Calculated properties

Calculations on AsBaRu in P4/nmm (-2% biaxial strain in the (001) plane) with HSE06 yield a D(E) averaged from about 0.2 eV below to about 0.2 eV above E_F of 0.480 states/eV per atom, a strain-induced change in total energy of 9.878 meV/atom and a half-trace of the in-plane stress tensor (compression negative) of -2.849 GPa.
With optB88-vdW, we obtain for Ge2Pb in Imm2 (on the lattice of SnGe2) a D(E) averaged from about 0.2 eV below to about 0.2 eV above E_F of 0.144 states/eV per atom.
With PBEsol, we obtain for AgAl4CaGe2 in R-3m a D(E) averaged from about 0.2 eV below to about 0.2 eV above E_F of 0.172 states/eV per atom, an isotropic shear modulus μ (Hill approximation) of 41.07 GPa, a Young's modulus E in the Hill approximation of 102.8 GPa, a C11 of 137.7 GPa, a C12 of 47.99 GPa and a C13 of 36.17 GPa.
Calculations on AlMoTi in P6_3/mmc (on the lattice of TiNbAl) with SCAN+rVV10 yield a D(E) averaged from about 0.2 eV below to about 0.2 eV above E_F of 0.562 states/eV per atom.
Calculations on TiTaGe in I4/mmm with PBEsol yield a D(E) averaged from about 0.2 eV below to about 0.2 eV above E_F of 0.554 states/eV per atom, an isotropic shear modulus μ (Hill approximation) of 39.67 GPa, a Young's modulus E in the Hill approximation of 109.8 GPa, a C11 of 190.0 GPa, a C12 of 187.9 GPa and a C13 of 86.42 GPa.
Calculations on L10 IrV with PBEsol yield a D(E) averaged from about 0.2 eV below to about 0.2 eV above E_F of 1.072 states/eV per atom and a mean Fermi speed of 4.515 10⁵ m/s.
Calculations on Ir2RhV in P4/mmm (+1% biaxial strain in the (110) plane) with r2SCAN+SOC yield a D(E) averaged from about 0.2 eV below to about 0.2 eV above E_F of 0.507 states/eV per atom, a mean Fermi speed of 4.943 10⁵ m/s, a strain-induced change in total energy of 5.870 meV/atom and a half-trace of the in-plane stress tensor (compression negative) of 6.733 GPa.
With PBEsol, we obtain for NiCu2 in C2/m (on the lattice of PtCu2) (remark: doubtful: the average over energy may be far from the value at the Fermi level itself, and can even change the other way) a D(E) averaged from about 0.2 eV below to about 0.2 eV above E_F of 0.933 states/eV per atom.
With rMS-RPBEl, we obtain for PdTa2 in P4/nmm (+2.25% shear strain between [001] and [100]) a D(E) averaged from about 0.2 eV below to about 0.2 eV above E_F of 0.810 states/eV per atom.
Calculations on In3PSTe in P3m1 with rev-vdW-DF2 (remark: doubtful) yield a D(E) averaged from about 0.2 eV below to about 0.2 eV above E_F of 0.290 states/eV per atom.
With PBEsol, we obtain for CoCuNiSn2 in P3m1 (+2% biaxial strain in the (11-20) plane, other dimensions held) a D(E) averaged from about 0.2 eV below to about 0.2 eV above E_F of 0.602 states/eV per atom, a strain-induced change in total energy of 11.55 meV/atom and a half-trace of the in-plane stress tensor (compression negative) of 5.677 GPa.
With WC, we obtain for WMoN in P4/nmm a D(E) averaged from about 0.2 eV below to about 0.2 eV above E_F of 0.410 states/eV per atom.